First-principles data

At the DFT-r2SCAN level, B20 RuGe (P213) shows a lowest optical phonon at the zone centre (negative if imaginary) of 117.8 cm⁻¹. According to PET-OMat-S (machine-learned potential), BaPdLiGa (R3m) (on the lattice of BaPdCuGa) (remark: without LO-TO splitting) has a highest zone-center phonon of 381 cm⁻¹. According to DFT (LDA), NbRh (P4/mmm) (+0.8% biaxial strain in the (100) plane) (remark: without LO-TO splitting) has a highest zone-center phonon of 227 cm⁻¹. At the PET-OMat-S (machine-learned potential) level, Sr2PtAu (P4/mmm) shows a lowest optical phonon at the zone centre (negative if imaginary) of 54.94 cm⁻¹. At the HSEsol level, TiMnRhSi (No. 216) shows a lowest optical phonon at the zone centre (negative if imaginary) of 286.6 cm⁻¹. According to r2SCAN+SOC, alpha-NbPd$_{3}$ has a density of states within about 0.2 eV of the Fermi level of 0.453 states/eV per atom and a mean Fermi velocity of 4.729 10⁵ m/s. According to DFT-r2SCAN, Zr$_{3}$PdPt$_{2}$Zn$_{3}$In$_{3}$ (No. 44) has a volume of 17.9 Å³ per atom. According to DFT-PBEsol, CsRbHCl (No. 160) has a static dielectric constant of 7.2. At the PBEsol+DMFT level, MoCuFeAl (No. 99) shows a largest lasting moment of a d shell in the paramagnet of 0.246 μB, a largest instantaneous moment of a d shell of 1.776 μB and a mass enhancement of the quasiparticles of 1.247. According to DFT-r2SCAN, SrHfNbVO$_{8}$ (No. 8) has a volume of 16.0 Å³ per atom. According to DFT-PBEsol, SrPtWO$_{6}$ (No. 149) (in the BaPtWO$_{6}$ lattice) (remark: without LO-TO splitting) has a highest zone-center phonon of 722 cm⁻¹. At the DFT-PBEsol level, K2NaAuO (P4/mmm) shows an elastic constant C13 of 12.48 GPa, an elastic constant C33 of 57.98 GPa, an elastic constant C44 of 13.71 GPa, a Poisson's ratio (Hill average) of 0.249, a longitudinal speed of sound in a polycrystal of 3.246 km/s and a transverse speed of sound in a polycrystal of 1.875 km/s. According to DFT-r2SCAN, Ca$_{6}$S$_{5}$Se (No. 12) (P = 6 GPa) has a lattice constant a of 6.831 Å, a lattice constant b of 11.83 Å, a lattice constant c of 6.830 Å, a density of 3.062 g/cm³, a mean distance to the nearest neighbour of 2.763 Å and a shortest distance from Se to its first shell of neighbours of 2.833 Å. At the rev-vdW-DF2 level, cubic trivanadium silicide (under uniaxial strain of +1.6% in the [111] direction) shows a density of states within about 0.2 eV of the Fermi level of 1.537 states/eV per atom, an energy relative to the unstrained cell of 1.018 meV/atom and a uniaxial stress, positive in tension of 2.376 GPa. At the DFT-r2SCAN level, AuCu$_{2}$Zn (No. 119) shows a density of states within about 0.2 eV of the Fermi level of 0.279 states/eV per atom, a mean Fermi velocity of 11.73 10⁵ m/s, a Drude plasma energy (mean over directions) of 8.753 eV, a Drude plasma energy (in the basal plane) of 8.464 eV, a Drude plasma energy (along c) of 9.306 eV and a resistivity times mean free path, ρλ (mean over directions) of 7.786 10⁻¹⁶ Ω m². At the DFT-r2SCAN level, SrNiAu2 (R3m) shows a lowest optical phonon at the zone centre (negative if imaginary) of 65.00 cm⁻¹. According to SevenNet-0 (machine-learned potential), CsK3H4S4 (R3m) has a shear modulus (Hill average) of 3.58 GPa, a Young's modulus (Hill average) of 9.54 GPa, an elastic constant C11 of 18.12 GPa, an elastic constant C12 of 12.95 GPa, an elastic constant C13 of 6.47 GPa and an elastic constant C33 of 8.67 GPa. According to AM05, Mo4SiC2P (P-6m2) has a density of states within about 0.2 eV of the Fermi level of 0.612 states/eV per atom. At the r2SCAN+rVV10 level, Zr$_{5}$Cr (No. 123) shows a magnetic moment of 0.44 μB per atom. According to OFR2, AuIn$_{3}$As$_{2}$Te$_{2}$ (No. 115) (P = 8 GPa) has a volume of 27.1 Å³ per atom. According to DFT-HSE06, A15 vanadium-gallium has a volume of 13.3 Å³ per atom. According to DFT-r2SCAN, BaCuGe$_{3}$ (No. 107) (remark: without LO-TO splitting) has a highest zone-center phonon of 204 cm⁻¹. According to MS-PBEl, CdSnGeZnO$_{4}$ (No. 6) (shear strain of +1.5% between the [010] and [001] directions) has an energy relative to the unstrained cell of 0.526 meV/atom and a shear stress of 0.261 GPa. According to DFT-HSE06, Ga$_{4}$AlP$_{2}$As$_{3}$ (No. 160) (+3% equibiaxial strain in (0001), other strain components zero) has a calculated smallest direct gap of 1.393 eV, an energy relative to the unstrained cell of 22.92 meV/atom and a mean in-plane stress, positive in tension of 5.215 GPa.